First-principles data

r2SCAN+D3(BJ) run on GaAs (space group P42/mnm), (100) surface, 13.8 Å film finished: electron affinity = 3.93 eV [measured: GaAs (F-43m): electron affinity 4 eV (single crystal, (100) face, photoemission yield spectroscopy)]
HSE06 run on PtSe2 (space group R-3m, rhombohedral), two-dimensional (2D) nanosheet, 3 monolayers finished: electron affinity = 4.45 eV
r2SCAN run on ZrRhAs(110) surface (space group F-43m, cubic), thickness t = 4.3 Å finished: electron affinity = 3.47 eV
HSE12s run on GeTe2(001) surface (space group C2/c, monoclinic), thickness t = 17.2 Å (remark: doubtful: this k-mesh is coarse for a metal) finished: electron affinity = 4.81 eV
r2SCAN+D3(BJ) run on YSc2N3(100) surface (space group Cmcm, orthorhombic), thickness t = 11.4 Å finished: electron affinity = 2.28 eV
LDA run on InGaN2, (100) film, about 8 Å thick ({11-20} on the underlying hexagonal axes), with Y for the outermost In finished: electron affinity = 3.19 eV
HSE12 run on CaAgSb (space group Pnma), (010) surface, 6.8 Å film finished: electron affinity = 3.46 eV
MS1 run on Hf2PtS3Se3 (space group Cm, monoclinic), two-dimensional (2D) nanosheet, 2 monolayers (remark: doubtful) finished: electron affinity = 4.74 eV
optPBE-vdW run on Na2CrO4(100) surface (space group I-42m, tetragonal), thickness t = 11.0 Å finished: electron affinity = 3.98 eV
LDA run on MgTe2 (space group Pnnm), (010) surface, 7.0 Å film finished: electron affinity = 4.30 eV
HSE06 run on Cs2ZrCl4Br2 (space group C2/m), (100) surface, 12.8 Å film finished: electron affinity = 2.43 eV
TM run on Fr3OI(10-10) surface (space group P63/mmc, hexagonal), thickness t = 21.1 Å finished: electron affinity = 1.83 eV
r2SCAN+D3(BJ) run on Hf2SnSe6 (space group P-31m), sheet, 4 layers finished: electron affinity = 5.75 eV
HSE03+SOC run on Na3Tl2Br5(100) surface (space group C2/m, monoclinic), thickness t = 12.6 Å finished: electron affinity = 2.96 eV
rev-vdW-DF2 run on ordered W0.5Mo0.5O3 (space group Pm, monoclinic), two-dimensional (2D) nanosheet, 1 layer thick (remark: doubtful) finished: electron affinity = 7.24 eV
optB88-vdW run on YHBrI (space group P63mc, hexagonal), two-dimensional (2D) nanosheet, 1 layer thick (remark: doubtful) finished: electron affinity = 2.79 eV